We ran GGA-PBE on rock-salt lead telluride and found that its max. Γ phonon freq. (computed cell) is 72.01 cm-1.
We ran GGA-PBEsol on trigonal Mg5CdS6 (space group P31m) and found that its max. Γ phonon freq. (computed cell) is 347.6 cm-1 and its ΔE_mix vs. P63mc CdS and P63mc MgS is 0.568 meV/atom.
We ran GGA-PBEsol on reidite (zirconium silicate) and found that its max. Γ phonon freq. (computed cell) is 875.0 cm-1.
When a 2D slab of Cd2SbPO6 is calculated with GGA-PBEsol, the max. Γ phonon freq. (computed cell) is 984.1 cm-1.
When YSc2AlN4 (space group Pmm2) is calculated with GGA-PBEsol, the max. Γ phonon freq. (computed cell) is 676.2 cm-1.
We ran GGA-PBEsol on a 2D slab of MoW2Se3Te3 and found that its max. Γ phonon freq. (computed cell) is 311.2 cm-1.
When monoclinic zinc metagermanate (ZnGeO3) (space group C2/m) is calculated with MACE-MPA-0 (machine-learned potential), the max. Γ phonon freq. (computed cell) is 714.7 cm-1.
When rhombohedral Pd4TeS7 (space group R3) is calculated with PET-OMat-S (machine-learned potential), the max. Γ phonon freq. (computed cell) is 422.6 cm-1.